DFT results

Ta2TiC2Si (space group I4mm), neutral Ti-site vacancy (VTi), vs. pure elements, 30 atoms/cell; SevenNet-0 (machine-learned potential) (remark: doubtful: it relaxed to a cell whose proportions differ from the given one's by over 8%); formation enthalpy 5.82 eV
Hf2Mo3Cr (space group R-3m), neutral Mo-site vacancy (VMo), vs. pure elements, 24 atoms/cell; MACE-MPA-0 (machine-learned potential); formation enthalpy 2.56 eV
La8Ir3Te4Se (space group R-3m), neutral Se-on-Ir antisite defect (SeIr), vs. pure elements, 32 atoms/cell; PET-OMat-S (machine-learned potential); formation enthalpy -2.71 eV
Sc5AsSe4 (space group Immm), neutral Sc-site vacancy (VSc) (site 2 of 3), vs. pure elements, 30 atoms/cell; DFT (PBEsol); formation enthalpy 0.76 eV